Simulation summary

| crystal | case | method | remark | stretched C-Si bond length in the TS geometry (bond breaking) [Å] | magnitude of the TS imaginary frequency with the slab atoms held fixed [cm⁻¹] | transition-state net Bader charge of the adsorbate [e] | ZPE correction to E<sub>a</sub>,fwd [eV] |
|---|---|---|---|---|---|---|---|
| reaction SiH3CH3* → CH3* + SiH3* on Si-terminated IrSi(011) (axes b < a < c) precovered with 4.4 PF3 per nm² | surface cell area 1.57 nm² | rev-vdW-DF2 | - | 2.39 | 235 | -0.08 | -0.01 |
| SiCl<sub>3</sub>CH<sub>3</sub>(ads) → CH<sub>3</sub>(ads) + SiCl<sub>3</sub>(ads) on Mo/Si-terminated t-MoSi<sub>2</sub>(110) | - | rev-vdW-DF2 | DFT didn't follow the whole path | 2.51 | 301 | -0.86 | -0.09 |
| SiH<sub>3</sub>CH<sub>3</sub>* → CH<sub>3</sub>* + SiH<sub>3</sub>* step on Si-terminated NiSi<sub>2</sub>(111) already holding 5.2 CH<sub>2</sub>CHCH<sub>2</sub>* per nm² | surface cell area 1.15 nm² | rev-vdW-DF2 | the layer has a lower arrangement that the search missed; the barrier may be too high, as the path starts above the reactants' lowest state; the layer rearranges into a higher form than its reference, and a lower one may exist; the search may have missed a lower arrangement of the layer | 2.23 | 520 | -0.12 | -0.02 |
| the reaction SiCHCH2* → CH2CH* + Si* on Al/Cu-terminated η2-CuAl(001) (axes b < c < a) | - | rev-vdW-DF2 | - | 2.76 | 146 | -1.94 | -0.03 |